r²SCAN gives rhombohedral Hf4C3(0001) in R-3m a surface formation energy of 1.92 J m⁻².